Computed values

Crystal; Space group; Theory; Absorption cross section per unit volume of a small sphere in water from 400 to 700 nm [μm²/μm³]; Absorption cross section per unit volume of a small sphere in water from 700 to 1350 nm [μm²/μm³]
Zr₃RuGa₃; C2/m; r²SCAN; 16; 5.7